Computed values

a-SiO2 surface with OH coverage of 4.1 nm⁻², etch step (*O)2SiF2 + HCl(g) + NH3(g) → (*O)SiClF2 + *OH + NH3(g) (HCl breaking the Si-O back bond, with NH3 as the proton's relay; once the site has reacted with 1 HF), reacting Si: initial d(Si-F) = 1.57, 1.58 Å, d(Si-O) = 1.60, 1.61 Å, 1.61 Å bond broken, 1.45 nm² supercell
functional: RPBE//r2SCAN+rVV10
remark: not checked against measurements; a proton is already shared or passed in the adsorbed state; one patch of a glass that a learned potential made; one site of one small amorphous model; the surface is metastable, as it has a lower form
co-adsorption energy of both molecules before reaction (negative if bound): -1.11 eV